Crystal & Symmetry & System & Functional & Remark & net magnetization [μ_B/atom] \\
\hline
monoclinic Al6Ni3PtCo2 & P2/m & (100) surface plane, 18.3 Å thick & r2SCAN+rVV10 & - & 0.17 \\
tetragonal Ni2Co5Mn3 & P4/mmm & (110) surface plane, 3.4 Å thick & r2SCAN & not the ground state & 2.27 \\
monoclinic Pt4Co2Fe3 & C2/m & (001) surface plane, 15.0 Å thick & r2SCAN & - & 1.65 \\
MnPtGe & P-6m2 & (11-20) surface, 4.2 Å film & HSE06 & - & 1.52 \\
trigonal TlRuTeO6 & P312 & - & r2SCAN & - & 0.14 \\
Pd2Pt5Fe5 & - & thin film exposing the (100) face, approximately 12 Å thick, indexed in the ordered unit cell, with Ni on the outermost Fe sites & PBEsol & - & 1.25 \\
ZnPd2Fe & - & thin film exposing the (110) face, film thickness ~8 Å & TM & - & 0.86 \\
rhombohedral perovskite praseodymium aluminate & - & (11-20) surface plane, 5.3 Å thick & PBEsol & - & 0.40 \\
tetragonal FeLuNO & P4/mmm & - & HSE06 & - & 1.00 \\
tetragonal RhNi2Cr & P4/mmm & - & r2SCAN & doubtful & 0.34 \\
Co3Ni8 & C2/m & (100) surface, 7.5 Å film & HSE06 & - & 1.22 \\
orthorhombic CoFe3Mn & Imm2 & (110) surface plane, 4.0 Å thick & PBEsol & doubtful & 0.78 \\
Rb2VF2Cl4 & C2/m & (110) surface, 16.8 Å film & HSE06 & - & 0.11 \\
orthorhombic Co5Mn & Amm2 & - & PBEsol & doubtful & 0.73 \\
Ir4Rh5Ni & P4/mmm & - & r2SCAN & - & 0.13 \\
monoclinic ordered Mn2Ga0.5Al2.5 & C2/m & - & r2SCAN+rVV10 & - & 1.15 \\
Fe4PtNi3 & R3m & - & PBEsol & - & 1.57 \\
cubic SnCoIrSc & F-43m & (110) surface plane, 6.7 Å thick & r2SCAN+rVV10 & - & 0.28 \\
orthorhombic Ti2NbHfO8 & Cmmm & - & AM05 & - & 0.00 \\
MnCoSn4 & I422 & (100) surface, 9.6 Å film & r2SCAN & - & 0.77 \\
hexagonal Ga2MnMg6 & P-62m & (10-10) surface plane, 13.9 Å thick & PBEsol & not the ground state & 0.36 \\
namansilite (MnNaSi2O6) & - & - & r2SCAN & - & 0.40 \\
tetragonal MoRbPO5Cl & P4/nmm & (100) surface plane, 9.7 Å thick & PBEsol & - & 0.11 \\
rhombohedral CoSi (cobalt monosilicide) & R-3m & - & PBEsol & - & 0.24 \\